Computed values

compound & symmetry & system & functional & remark & distance from the Pd atom to its nearest neighbour, Zn (charge +2) [Å] \\
\hline
MgZnSe2 & P-4m2 & interstitial Pd, an ordered alloy & r²SCAN+rVV10 & this charge state isn't settled & 2.72 \\